Co2Fe3Sn3 [Pmmm]; DFT-PBEsol; net magnetic moment μ: 0.82 μB/atom
Sr2VGeO6 [Fm-3m]; BLYP; net magnetic moment μ: 0.10 μB/atom
Cu2CrGeSe4 [I-42m], on the lattice of Cu2CrSiSe4; DFT-r2SCAN; net magnetic moment μ: 0.50 μB/atom
Co2PdFe9 [P4/mmm]; DFT-r2SCAN; net magnetic moment μ: 2.41 μB/atom